Sn3S4Se2 (Cm), sheet, 2 layers by PET-OMat-S+D3(BJ) (machine-learned potential) => cleavage energy Ecl 0.3 J/m2
monoclinic SbNbS4 (P2/m) by PBE+D3(BJ) => formation energy per atom -0.7 eV per atom
cubic BaSrCd2 (Fm-3m) by LDA (VWN) => density of electronic states g(E) within roughly 0.4 eV on either side of the Fermi level 0.809 states/eV per atom
rhombohedral SnGe(0001) surface (R-3m), hydrogen-terminated film, 7.2 Å thick by PBE => conduction band minimum below the vacuum level 4.6 eV
orthorhombic BaPb(010) surface (Cmcm), 6.5 Å thick film by PBE => mean NN distance 3.441 Å, film thickness (nucleus to nucleus) 3.256 Å, minimum nearest-neighbour distance 3.194 Å
D019 Ti3Al(0001) surface, 9.2 Å thick film by WC (remark: doubtful: it includes the strain energy of another functional's geometry) => surface energy per unit area 2.1 J/m2
rhombohedral InSe (R3m), freestanding sheet, thickness of 2 layers by optB88-vdW => me* 0.15 m_e
orthorhombic TiGeO4(010) surface (Cmmm), 16.3 Å thick film by r2SCAN => calculated direct band gap 1.452 eV
monoclinic ZnSnO3(001) surface (C2/m), 11.8 Å thick film by rigid-ion Morse (force field) => surface energy per unit area 1.1 J/m2
L12 Pd3Fe(111) surface, 4.4 Å thick film by r2SCAN (remark: doubtful: it includes the strain energy of another functional's geometry) => surface energy per unit area 1.6 J/m2
WMoTe4 (P-6m2), neutral Te-on-W antisite, 24-atom cell by rev-vdW-DF2 (remark: doubtful) => net μ_spin per cell 0.222 μB, maximum site-projected spin moment 0.094 μB
TaN, (11-20) surface slab, ~10 Å thick, outermost Ta replaced by W by r2SCAN => calculated band-gap energy 0.0 eV